At the r²SCAN on r²SCAN+rVV10 geometries level, the 6-cation-layer unsupported (001) slab of anatase TiO$_2$ (space group I41/amd) (2×2 cell, with 1 × (O replaced by 2 F) on each face per 57 Å² cell) (remark: not checked against measurements; these methods wrongly put other TiO2 phases below rutile) shows an energy relative to the bulk rutile (P42/mnm) phase and free HF and H2O at 0 K of 116.5 meV per cation and a total energy of the uncleaved crystal relative to that of bulk rutile (space group P42/mnm) of -42.5 meV per cation.